Calculated properties

## α-Al2O3 (R-3c), Tc on Al's site, charge -1, spin 1/2, about C3 symmetry, nucleus: Al with 6 O at 1.81 to 1.99 Å, 3.52 Å from the atom with the most spin, mean of 3 alike
r2SCAN on HSE06 geometries results
remark: the isotropic part lacks core polarization
a_iso(²⁷Al): -2.45 MHz
axial part b of the aluminum-27 hyperfine interaction (A∥ = A_iso + 2b): 0.38 MHz

## cubic Y2O3 (Ia-3), Al on Y's site next to Al on Y's site, charge +1, spin 1/2, on the Y site with 6 O at a mean 2.28 Å and the Y site with 6 O at a mean 2.28 Å, about C1 symmetry, nucleus: Al with 4 O at 1.82 to 1.88 Å, part of the defect, 3.02 Å from the atom with the most spin
DD-PBE0 on HSE06 geometries results
remark: a lower, rearranged state exists; the isotropic part lacks core polarization
a_iso(²⁷Al): -4.47 MHz
axial part b of the aluminum-27 hyperfine interaction (A∥ = A_iso + 2b): 0.39 MHz

## wurtzite AlN (P63mc), C on N's site next to Zr on Al's site, charge +1, spin 1/2, about C3v symmetry, nucleus: Al with 4 N at 1.88 to 1.96 Å, 7.04 Å from the atom with the most spin
DD-PBE0 on HSE06 geometries results
remark: the isotropic part lacks core polarization
a_iso(²⁷Al): 0.80 MHz
axial part b of the aluminum-27 hyperfine interaction (A∥ = A_iso + 2b): 0.40 MHz

## diamond cubic silicon (Fd-3m, #227), pair made of substitutional selenium and substitutional aluminum, charge 0, spin 1/2, about C3v symmetry, nucleus: Al with 3 Si at 2.41 Å and 1 Se at 2.55 Å, part of the defect, 4.04 Å from the atom with the most spin
PBEsol on HSE06 geometries results
remark: probably depends on the cell's size; the isotropic part lacks core polarization
a_iso(²⁷Al): 3.53 MHz
axial part b of the aluminum-27 hyperfine interaction (A∥ = A_iso + 2b): 2.09 MHz